Calculations on orthorhombic ReGd2C2 (No. 62) with r2SCAN+rVV10 yield a maximum on-site magnetic moment of 7.04 Bohr magnetons, a net magnetization of 0.00 T, an abs((N_↑ − N_↓)/(N_↑ + N_↓)) at E_F of 0.00 % and a ferromagnetic stabilization energy relative to the lowest competing magnetic order of -14 meV per magnetic atom.

Calculations on tetragonal CdCuAgSiTe4 (No. 82) with strained cells' levels (r2SCAN, without spin-orbit coupling) yield an electron DP constant of 5.3 eV.

Calculations on Ti3Co20B6 (Fm-3m) with Meep, on r2SCAN yield an ER of the wire-grid polarizer (WGP) at 365 nm of 34.1 dB and a 365 nm transmittance as a wire-grid polarizer of 67 %.

With AMSET without the carriers' screening of phonons (r2SCAN's bands fitted to HSE06's, with spin-orbit coupling), we obtain for CdSiN2 (Pna21) a fraction of electron scattering due to polar phonons in the pure crystal at 900 K of 97 %, an AMSET peak σS² along the most favourable axis divided by σS² along the least favourable axis at equal n-type doping and 900 K of 1.4, an n-type PF_max at 900 K (AMSET, best axis) of 4.5 μW/(cm K²), an AMSET n-type conductivity at 900 K for n = 10¹⁹ cm⁻³ of 30 S/cm and an AMSET carrier mobility at an n-type doping level of 10¹⁹ cm⁻³ and T = 900 K of 19 cm² V⁻¹ s⁻¹.

With G0W0 from r2SCAN, we obtain for tetragonal PdRuZr4 (No. 124) (start: r²SCAN) an inelastic lifetime τ of 2 eV electrons in the G0W0 approximation of 4.0 fs, an electron inelastic mean free path λ at 2 eV in the G0W0 approximation of 1.0 nm, a G0W0 quasiparticle lifetime of holes 2 eV below the Fermi level of 3.3 fs, a G0W0 hole inelastic mean free path at 2 eV of 1.2 nm and an electron inelastic mean free path λ at 5 eV in the G0W0 approximation of 0.3 nm.

Calculations on monoclinic Ti3Ca2O8 (No. 12) (temperature: 300) with GGA-PBEsol yield a PBEsol phonon thermal conductivity in the c direction at 300 K from the Boltzmann transport equation of 3.40 W/(m·K).

Calculations on the (011) surface of orthorhombic AuZr3S (No. 63) with r²SCAN yield a γ_surf of 1.56 J/m².

With HSE, we obtain for tetragonal ZnMg14SrO16 (No. 139) a calculated electronic band gap E_g with SOC included of 5.33 eV, a volumetric mass density of 3.94 g/cm^3 and a ΔE vs. competing phases of 84 meV/atom.

Calculations on PuPtP (P63/mmc) with r²SCAN yield a magnetic moment per atom of 0.00 μB/atom.

Calculations on the (010) surface of SiAsN3 (P21) with r²SCAN (remark: may be polar) yield a γ_surf of 1.48 J/m².

With r²SCAN, we obtain for rhombohedral Sn3CdCu2S8 (No. 166) a volumetric mass density of 4.61 g/cm^3, a ΔE vs. competing phases of -6 meV/atom and a cohesive energy (E_coh) of 3.52 eV/atom.

Calculations on tetragonal Sr2SiO3Cl2 (No. 87) with HSE yield a calculated band-gap energy of 6.69 eV.